Task: estimate the HSE06 hybrid DFT result for Ti2Ge5C7 in R3m, No. 160 (on the lattice of Ti2Si5C7).
Answer: calculated band gap 1.52 eV

Task: estimate the DFT-LDA result for Rb2AgRhH6 in P-3m1, No. 164 (-1.5% biaxial strain in the (0001) plane).
Answer: energy relative to the unstrained cell 1.245 meV/atom and mean in-plane stress, positive in tension -0.846 GPa

Task: estimate the r2SCAN meta-GGA result for YCoNiB2 in I-4m2.
Answer: formation energy -0.52 eV/atom

Q: What does HSE06 hybrid DFT give for RhZn2Al6 in P-62m, No. 189 (remark: doubtful)?
A: The density of states within about 0.2 eV of the Fermi level is 0.285 states/eV per atom.

Task: estimate the HSE06 hybrid DFT result for WAlO4 in Cmmm, No. 65 (remark: doubtful: it includes the strain energy of another functional's geometry).
Answer: formation energy -2.48 eV/atom

Q: What does r2SCAN meta-GGA give for BaSrTe2 in R3m, No. 160?
A: The volume is 40.9 Å³/atom.

Task: estimate the DFT (PBEsol) result for TiPt2Ga in P6_3/mmc, No. 194.
Answer: lowest optical phonon at the zone centre (negative if imaginary) 47.11 cm⁻¹, resistivity from phonons at 300 K (in the basal plane) 24.44 μΩ cm, resistivity from phonons at 300 K (along c) 87.34 μΩ cm, electron-phonon coupling constant λ 0.435 and electrons' mean free path at 300 K 5.673 nm

Q: What does HSE06 hybrid DFT give for NbRu2Ni in P4/mmm, No. 123?
A: The elastic Debye temperature is 508.2 K.

Q: What does HSE06 hybrid DFT give for ScPt2Zn in P4/mmm?
A: The volume is 16.0 Å³/atom.

Q: What does MS0 give for TiZrGe in Ima2?
A: The density of states within about 0.2 eV of the Fermi level is 0.481 states/eV per atom.

Task: estimate the HLE17 result for MgYNiCu in F-43m, No. 216 (on the lattice of MgScNiCu).
Answer: magnetic moment 0.00 μB/atom

Task: estimate the SevenNet-l3i5 (machine-learned potential) result for Ca2RuZn6 in P-3m1, No. 164.
Answer: volume 18.5 Å³/atom

Task: estimate the PET-OMAD-S (machine-learned potential) result for BaCdAl in I4/mmm (on the lattice of BaMgAl).
Answer: lowest optical phonon at the zone centre (negative if imaginary) 58.08 cm⁻¹

Q: What does HSE06 hybrid DFT give for BaZrO3 (barium zirconate) in Cmmm, No. 65?
A: The formation energy is -3.31 eV/atom.
As measured, BaZrO3 (Pm-3m) has a formation enthalpy of -423.2 kcal/mol (298 K).

Task: estimate the DFT (PBEsol) result for Hf2MoTiN2 in Amm2, No. 38.
Answer: volume 13.5 Å³/atom

Q: What does r2SCAN meta-GGA give for Sr2BeN2 in I4/mmm, No. 139?
A: The volume is 17.2 Å³/atom.